| Formula | Symmetry | System | Method | Remark | Volume per atom [Å³/atom] |
|---|---|---|---|---|---|
| NpIr2Si2 | P4/nmm | - | r2SCAN | not the ground state | 16.7 |
| CoPt7 | Fm-3m | biaxial ε∥ = +2%, (001) plane | r2SCAN | - | 15.2 |